Calculations on an O atom (bonded to 2 In and 1 Ga; 3.60 Å from the defect) at an O vacancy holding one H (charge +1; as H on metal; the missing O was bonded to 2 In and 2 Zn; nearest metals In at 2.2 Å, Zn at 2.3 Å, Zn at 3.2 Å, In at 3.3 Å and Ga at 3.5 Å) in low-density a-InGaZnO₄ (ρ = 5.24 g/cm³) with r2SCAN (remark: such values missed their lab check; a learned potential made the glass; includes a lasting rearrangement of the glass) yield a quadrupole coupling C_Q of ¹⁷O of 4.24 MHz and a field-gradient asymmetry η of 0.45. With r2SCAN, we obtain for an O atom (bonded to 2 In, 1 Ga and 1 Zn at 1.99 to 2.20 Å) in non-crystalline In–Ga–Zn oxide with [In]:[Ga]:[Zn] = 1:1:2 (defect-free, quenched sample 6) (remark: such values missed their lab check; a learned potential made the glass) a quadrupole coupling C_Q of ¹⁷O of -2.74 MHz and a field-gradient asymmetry η of 0.55.